Simulation summary

Q: What does HISS give for Ga4CdZnO8 (C2/m, no. 12) (remark: doubtful)?
A: The harmonic mean of the directional hole effective masses is 1.483 mₑ.

Task: estimate the PBEsol result for Y3N2 (R-3m) (on the lattice of Sc3N2) (remark: doubtful: a control may not isolate what it is meant to, or may not be quite as described).
Answer: Drude plasma energy ħω_p averaged over directions 3.337 eV, basal-plane Drude plasma energy ħω_p 3.422 eV, ħω_p,c 3.161 eV, orientation-averaged ρλ product 14.73 10⁻¹⁶ Ω m², in-plane ρ_0 × λ (⊥ c) 13.65 10⁻¹⁶ Ω m² and ρ × λ parallel to the c axis 17.49 10⁻¹⁶ Ω m²